Simulation summary

Q: What does r2SCAN + SOC give for electron transport in monoclinic NaVO2F2 (P21)?
A: The Seebeck coefficient at 900 K (doping 1e+18 per cm³) is -837 μV/K, the Seebeck coefficient at 900 K (doping 1e+19 per cm³) is -638 μV/K, the Seebeck coefficient at 900 K (doping 1e+20 per cm³) is -440 μV/K and the Seebeck coefficient at 900 K (doping 1e+21 per cm³) is -238 μV/K.

Q: What does r2SCAN + SOC give for electron transport in monoclinic NaGaH3BP2O10 (C2/c)?
A: The Seebeck coefficient at 900 K (doping 1e+18 per cm³) is -554 μV/K, the Seebeck coefficient at 900 K (doping 1e+19 per cm³) is -358 μV/K and the Seebeck coefficient at 900 K (doping 1e+20 per cm³) is -174 μV/K.

Q: What does r2SCAN + SOC give for electron transport in orthorhombic InAsSe (Pnma) (remark: The undoped crystal's own electrons and holes change the coefficient by 10 μV/K or more up to 10¹⁸ per cm³ at 900 K, and the second set's often at heavier doping and lower temperature too. Those values hang on the gap, and on giving electrons and holes the same relaxation time. r2SCAN usually makes a gap too narrow. HSE06 gives these bands a gap of 1.22 eV)?
A: The Seebeck coefficient at 900 K (doping 1e+18 per cm³) is -501 μV/K, the Seebeck coefficient at 900 K (doping 1e+19 per cm³) is -333 μV/K and the Seebeck coefficient at 900 K (doping 1e+20 per cm³) is -158 μV/K.

Q: What does HSE06 + SOC give for p-type carriers in monoclinic rubidium lanthanum tungstate (C2/m) (remark: The holes are so heavy that they may hop rather than move in bands, which the calculation assumes)?
A: The Seebeck coefficient at 900 K (doping 1e+18 per cm³) is 799 μV/K, the Seebeck coefficient at 900 K (doping 1e+19 per cm³) is 601 μV/K, the Seebeck coefficient at 900 K (doping 1e+20 per cm³) is 403 μV/K and the Seebeck coefficient at 900 K (doping 1e+21 per cm³) is 206 μV/K.

Task: estimate the HSE06 + SOC result for electron transport in orthorhombic Sr2MgSbAs (Cmc21).
Answer: Seebeck coefficient at 900 K (doping 1e+18 per cm³) -574 μV/K, Seebeck coefficient at 900 K (doping 1e+19 per cm³) -378 μV/K, Seebeck coefficient at 900 K (doping 1e+20 per cm³) -196 μV/K and Seebeck coefficient at 900 K (doping 1e+21 per cm³) -81 μV/K

Task: estimate the r2SCAN + SOC result for holes in BiTeSe (C2/m) (remark: The undoped crystal's own electrons and holes change the coefficient by 10 μV/K or more up to 10¹⁹ per cm³ at 600 K and up to 10²⁰ at 900 K, and the second set's often at heavier doping and lower temperature too. Those values hang on the gap, and on giving electrons and holes the same relaxation time. r2SCAN usually makes a gap too narrow. HSE06 gives these bands a gap of 0.33 eV).
Answer: Seebeck coefficient at 900 K (doping 1e+18 per cm³) 1 μV/K, Seebeck coefficient at 900 K (doping 1e+19 per cm³) 45 μV/K, Seebeck coefficient at 900 K (doping 1e+20 per cm³) 218 μV/K and Seebeck coefficient at 900 K (doping 1e+21 per cm³) 116 μV/K

Q: What does HSE06 + SOC give for p-type carriers in monoclinic BaSrGaGeN (P21/m)?
A: The Seebeck coefficient at 900 K (doping 1e+18 per cm³) is 130 μV/K, the Seebeck coefficient at 900 K (doping 1e+19 per cm³) is 219 μV/K, the Seebeck coefficient at 900 K (doping 1e+20 per cm³) is 200 μV/K and the Seebeck coefficient at 900 K (doping 1e+21 per cm³) is 54 μV/K.

Task: estimate the HSE06 + SOC result for p-type carriers in monoclinic gallium niobate (C2/m).
Answer: Seebeck coefficient at 900 K (doping 1e+18 per cm³) 844 μV/K, Seebeck coefficient at 900 K (doping 1e+19 per cm³) 646 μV/K, Seebeck coefficient at 900 K (doping 1e+20 per cm³) 447 μV/K and Seebeck coefficient at 900 K (doping 1e+21 per cm³) 250 μV/K

Q: What does HSE06 give for p-type carriers in rhombohedral RbHoSe2 (R-3m)?
A: The Seebeck coefficient at 900 K (doping 1e+18 per cm³) is 678 μV/K, the Seebeck coefficient at 900 K (doping 1e+19 per cm³) is 480 μV/K, the Seebeck coefficient at 900 K (doping 1e+20 per cm³) is 285 μV/K and the Seebeck coefficient at 900 K (doping 1e+21 per cm³) is 114 μV/K.

Q: What does r2SCAN + SOC give for p-type carriers in triclinic Rb2U3O8(TeO3)2 (P-1)?
A: The Seebeck coefficient at 900 K (doping 1e+18 per cm³) is 731 μV/K, the Seebeck coefficient at 900 K (doping 1e+19 per cm³) is 532 μV/K, the Seebeck coefficient at 900 K (doping 1e+20 per cm³) is 333 μV/K and the Seebeck coefficient at 900 K (doping 1e+21 per cm³) is 128 μV/K.

Task: estimate the HSE06 + SOC result for p-type carriers in monoclinic LiB2N2H11 (P21/c).
Answer: Seebeck coefficient at 900 K (doping 1e+18 per cm³) 829 μV/K, Seebeck coefficient at 900 K (doping 1e+19 per cm³) 631 μV/K, Seebeck coefficient at 900 K (doping 1e+20 per cm³) 432 μV/K and Seebeck coefficient at 900 K (doping 1e+21 per cm³) 232 μV/K

Q: What does r2SCAN + SOC give for electron transport in trigonal CaAs2O6 (P-31m)?
A: The Seebeck coefficient at 900 K (doping 1e+18 per cm³) is -547 μV/K, the Seebeck coefficient at 900 K (doping 1e+19 per cm³) is -350 μV/K and the Seebeck coefficient at 900 K (doping 1e+20 per cm³) is -167 μV/K.

Q: What does HSE06 + SOC give for electron transport in triclinic Cs2Mg(H2P2O7)2·2H2O (P-1)?
A: The Seebeck coefficient at 900 K (doping 1e+18 per cm³) is -546 μV/K, the Seebeck coefficient at 900 K (doping 1e+19 per cm³) is -350 μV/K and the Seebeck coefficient at 900 K (doping 1e+20 per cm³) is -166 μV/K.

Task: estimate the r2SCAN + SOC result for electron transport in tetragonal CuMg2AlSe4 (I-42m).
Answer: Seebeck coefficient at 900 K (doping 1e+18 per cm³) -427 μV/K, Seebeck coefficient at 900 K (doping 1e+19 per cm³) -236 μV/K and Seebeck coefficient at 900 K (doping 1e+20 per cm³) -92 μV/K

Q: What does HSE06 + SOC give for p-type carriers in trigonal HgSnSe (P3m1)?
A: The Seebeck coefficient at 900 K (doping 1e+18 per cm³) is -34 μV/K, the Seebeck coefficient at 900 K (doping 1e+19 per cm³) is -33 μV/K, the Seebeck coefficient at 900 K (doping 1e+20 per cm³) is -20 μV/K and the Seebeck coefficient at 900 K (doping 1e+21 per cm³) is 53 μV/K.

Q: What does HSE06 + SOC give for electron transport in orthorhombic Ca2Pd2Ge (Fdd2)?
A: The Seebeck coefficient at 900 K (doping 1e+18 per cm³) is -5 μV/K, the Seebeck coefficient at 900 K (doping 1e+19 per cm³) is -6 μV/K, the Seebeck coefficient at 900 K (doping 1e+20 per cm³) is -14 μV/K and the Seebeck coefficient at 900 K (doping 1e+21 per cm³) is -58 μV/K.

Q: What does r2SCAN + SOC give for electrons in orthorhombic GeS2 (Fdd2)?
A: The Seebeck coefficient at 900 K (doping 1e+18 per cm³) is -741 μV/K, the Seebeck coefficient at 900 K (doping 1e+19 per cm³) is -542 μV/K, the Seebeck coefficient at 900 K (doping 1e+20 per cm³) is -344 μV/K and the Seebeck coefficient at 900 K (doping 1e+21 per cm³) is -153 μV/K.

Task: estimate the HSE06 + SOC result for electrons in BeAs2 (P21/c).
Answer: Seebeck coefficient at 900 K (doping 1e+18 per cm³) -670 μV/K, Seebeck coefficient at 900 K (doping 1e+19 per cm³) -473 μV/K, Seebeck coefficient at 900 K (doping 1e+20 per cm³) -276 μV/K and Seebeck coefficient at 900 K (doping 1e+21 per cm³) -90 μV/K

Task: estimate the r2SCAN + SOC result for p-type carriers in tetragonal MgGa2SiAs4 (I-42m).
Answer: Seebeck coefficient at 900 K (doping 1e+18 per cm³) 663 μV/K, Seebeck coefficient at 900 K (doping 1e+19 per cm³) 472 μV/K, Seebeck coefficient at 900 K (doping 1e+20 per cm³) 283 μV/K and Seebeck coefficient at 900 K (doping 1e+21 per cm³) 131 μV/K

Q: What does HSE06 + SOC give for electron transport in triclinic Nb3S5 (P1)?
A: The Seebeck coefficient at 900 K (doping 1e+18 per cm³) is 32 μV/K, the Seebeck coefficient at 900 K (doping 1e+19 per cm³) is 29 μV/K, the Seebeck coefficient at 900 K (doping 1e+20 per cm³) is -3 μV/K and the Seebeck coefficient at 900 K (doping 1e+21 per cm³) is -61 μV/K.

Task: estimate the HSE06 + SOC result for electron transport in monoclinic Ag2HgSnTe2Se2 (C2).
Answer: Seebeck coefficient at 900 K (doping 1e+18 per cm³) -168 μV/K, Seebeck coefficient at 900 K (doping 1e+19 per cm³) -161 μV/K and Seebeck coefficient at 900 K (doping 1e+20 per cm³) -113 μV/K

Task: estimate the r2SCAN + SOC result for p-type carriers in cubic BaLaMgSbO6 (F-43m).
Answer: Seebeck coefficient at 900 K (doping 1e+18 per cm³) 848 μV/K, Seebeck coefficient at 900 K (doping 1e+19 per cm³) 649 μV/K, Seebeck coefficient at 900 K (doping 1e+20 per cm³) 451 μV/K and Seebeck coefficient at 900 K (doping 1e+21 per cm³) 254 μV/K

Task: estimate the r2SCAN + SOC result for p-type carriers in alpha-strontium phosphate.
Answer: Seebeck coefficient at 900 K (doping 1e+18 per cm³) 831 μV/K, Seebeck coefficient at 900 K (doping 1e+19 per cm³) 633 μV/K, Seebeck coefficient at 900 K (doping 1e+20 per cm³) 435 μV/K and Seebeck coefficient at 900 K (doping 1e+21 per cm³) 239 μV/K

Task: estimate the r2SCAN + SOC result for electrons in Sr2AlNbO6 (Fm-3m).
Answer: Seebeck coefficient at 900 K (doping 1e+18 per cm³) -798 μV/K, Seebeck coefficient at 900 K (doping 1e+19 per cm³) -600 μV/K, Seebeck coefficient at 900 K (doping 1e+20 per cm³) -402 μV/K and Seebeck coefficient at 900 K (doping 1e+21 per cm³) -212 μV/K

Task: estimate the r2SCAN + SOC result for p-type carriers in orthorhombic Ca2AgSi3 (Fmmm) (remark: The undoped crystal's own electrons and holes change the coefficient by 10 μV/K or more up to 10²¹ per cm³ at 300 K, up to 10²¹ at 600 K and up to 10²¹ at 900 K, and the second set's often at heavier doping and lower temperature too. Those values, of which some even have their sign reversed, hang on the overlap, and on giving electrons and holes the same relaxation time. r2SCAN can close a real gap. HSE06 gives these bands no gap).
Answer: Seebeck coefficient at 900 K (doping 1e+18 per cm³) -16 μV/K, Seebeck coefficient at 900 K (doping 1e+19 per cm³) -16 μV/K, Seebeck coefficient at 900 K (doping 1e+20 per cm³) -14 μV/K and Seebeck coefficient at 900 K (doping 1e+21 per cm³) 4 μV/K

Q: What does r2SCAN + SOC give for p-type carriers in phenacite-type germanium nitride?
A: The Seebeck coefficient at 900 K (doping 1e+18 per cm³) is 801 μV/K, the Seebeck coefficient at 900 K (doping 1e+19 per cm³) is 603 μV/K, the Seebeck coefficient at 900 K (doping 1e+20 per cm³) is 404 μV/K and the Seebeck coefficient at 900 K (doping 1e+21 per cm³) is 204 μV/K.

Task: estimate the HSE06 + SOC result for electrons in Ba3GeO5 (P-43m).
Answer: Seebeck coefficient at 900 K (doping 1e+18 per cm³) -521 μV/K, Seebeck coefficient at 900 K (doping 1e+19 per cm³) -325 μV/K and Seebeck coefficient at 900 K (doping 1e+20 per cm³) -145 μV/K

Task: estimate the HSE06 + SOC result for holes in MgTe (F-43m).
Answer: Seebeck coefficient at 900 K (doping 1e+18 per cm³) 701 μV/K, Seebeck coefficient at 900 K (doping 1e+19 per cm³) 504 μV/K, Seebeck coefficient at 900 K (doping 1e+20 per cm³) 309 μV/K and Seebeck coefficient at 900 K (doping 1e+21 per cm³) 141 μV/K

Task: estimate the r2SCAN + SOC result for holes in RbZnBP2O8 (P-1) (remark: The holes are so heavy that they may hop rather than move in bands, which the calculation assumes).
Answer: Seebeck coefficient at 900 K (doping 1e+18 per cm³) 880 μV/K, Seebeck coefficient at 900 K (doping 1e+19 per cm³) 681 μV/K, Seebeck coefficient at 900 K (doping 1e+20 per cm³) 483 μV/K and Seebeck coefficient at 900 K (doping 1e+21 per cm³) 285 μV/K

Q: What does r2SCAN + SOC give for electron transport in orthorhombic Ba3SrO4 (Cmmm)?
A: The Seebeck coefficient at 900 K (doping 1e+18 per cm³) is -655 μV/K, the Seebeck coefficient at 900 K (doping 1e+19 per cm³) is -457 μV/K, the Seebeck coefficient at 900 K (doping 1e+20 per cm³) is -265 μV/K and the Seebeck coefficient at 900 K (doping 1e+21 per cm³) is -103 μV/K.

Q: What does r2SCAN + SOC give for p-type carriers in tetragonal HfGeTe (P4/nmm) (remark: The undoped crystal's own electrons and holes change the coefficient by 10 μV/K or more up to 10²¹ per cm³ at 300 K, up to 10²¹ at 600 K and up to 10²¹ at 900 K, and the second set's often at heavier doping and lower temperature too. Those values, of which some even have their sign reversed, hang on the overlap, and on giving electrons and holes the same relaxation time. r2SCAN can close a real gap. HSE06 gives these bands no gap)?
A: The Seebeck coefficient at 900 K (doping 1e+18 per cm³) is -1 μV/K, the Seebeck coefficient at 900 K (doping 1e+19 per cm³) is -1 μV/K, the Seebeck coefficient at 900 K (doping 1e+20 per cm³) is -1 μV/K and the Seebeck coefficient at 900 K (doping 1e+21 per cm³) is 10 μV/K.

Task: estimate the HSE06 + SOC result for holes in AgGa2AsSe2 (I-4m2).
Answer: Seebeck coefficient at 900 K (doping 1e+18 per cm³) 576 μV/K, Seebeck coefficient at 900 K (doping 1e+19 per cm³) 482 μV/K, Seebeck coefficient at 900 K (doping 1e+20 per cm³) 293 μV/K and Seebeck coefficient at 900 K (doping 1e+21 per cm³) 137 μV/K